Relaxed structures from a DFT study of the aqueous cleavage of the Si-C bond of SiF3-CH2F (a cluster model of a low-k film, as made or after a plasma) by acid hydrolysis with H3O⁺; 3 further explicit waters

They can include metastable forms and fragments. Learned potentials proposed many of the starting structures.

The reactants' complex (1 C, 4 F, 11 H, 4 O and 1 Si atoms, charge +1, singlet), relaxed in B3LYP-D4 in a continuum of water:
21
pbc="F F F"
F -1.88 -1.786 2.507
Si -1.45 -1.435 1.009
F 0.135 -1.344 1.07
F -1.88 -2.697 0.145
C -2.318 0.132 0.501
F -2.068 1.119 1.49
O 1.363 0.798 -1.065
O 3.315 -0.538 -0.049
O -0.399 -0.989 -1.725
O 0.438 2.356 0.753
H -1.971 0.523 -0.464
H -3.406 -0.03 0.455
H 0.962 1.413 -0.348
H 2.145 0.287 -0.648
H 0.663 0.115 -1.348
H 4.186 -0.154 -0.238
H 3.268 -0.59 0.92
H -1.006 -0.72 -2.433
H 0.03 -1.797 -2.052
H -0.433 2.073 1.087
H 0.307 3.262 0.431

The products' complex (1 C, 4 F, 11 H, 4 O and 1 Si atoms, charge +1, singlet), relaxed in B3LYP-D4 in a continuum of water:
21
pbc="F F F"
F -0.436 0.224 -2.054
Si -1.259 -1.081 -1.655
F -2.319 -0.607 -0.574
F -2.065 -1.499 -2.953
C -1.431 2.427 0.59
F -1.146 1.455 1.589
O -0.353 -2.29 -1.187
O 2.21 0.831 -0.868
O 1.215 0.178 1.348
O 0.852 -2.396 1.16
H -0.699 2.298 -0.218
H -1.34 3.416 1.056
H 2.589 1.725 -0.867
H 1.499 0.852 -1.532
H 0.101 -2.356 -0.296
H 1.068 -0.826 1.324
H -2.452 2.243 0.234
H 1.621 0.473 0.428
H 0.337 0.617 1.457
H 1.69 -2.891 1.149
H 0.318 -2.796 1.868

An intermediate (1 C, 4 F, 11 H, 4 O and 1 Si atoms, charge +1, singlet), relaxed in B3LYP-D4 in a continuum of water:
21
pbc="F F F"
F 3.032 -1.799 -1.663
Si 1.512 -1.245 -1.243
F 1.267 -0.594 -2.714
F 0.963 -2.75 -0.959
C 2.224 -0.205 0.157
F 1.291 0.544 0.907
O -1.004 1.878 -0.976
O -1.452 -1.093 1.492
O -2.036 1.4 1.324
O -0.284 -0.714 -0.907
H 2.959 0.504 -0.259
H 2.759 -0.864 0.859
H -1.628 1.673 0.421
H -0.272 2.517 -0.986
H -1.632 2.177 -1.656
H -2.216 -1.691 1.553
H -0.69 -0.972 -0.035
H -1.817 0.406 1.475
H -1.608 1.923 2.028
H -0.857 -1.341 2.22
H -0.512 0.245 -1.039

An intermediate (1 C, 4 F, 11 H, 4 O and 1 Si atoms, charge +1, singlet), relaxed in B3LYP-D4 in a continuum of water:
21
pbc="F F F"
F -0.809 3.167 0.724
Si -1.038 1.552 0.819
F 0.002 1.375 -0.576
F -1.985 1.729 2.217
C -2.521 0.761 -0.047
F -2.316 0.362 -1.394
O 1.743 -2.208 -0.748
O 0.277 -0.607 -2.108
O 2.284 -0.359 1.042
O 0.119 0.669 1.679
H -2.84 -0.136 0.508
H -3.366 1.468 -0.049
H 1.284 -2.981 -0.375
H 0.17 0.199 -1.501
H 2.511 -2.561 -1.232
H -0.619 -0.969 -2.252
H 0.838 -1.308 -1.607
H 2.121 -1.092 0.364
H 2.862 0.307 0.626
H 1.356 0.1 1.287
H -0.072 0.53 2.621
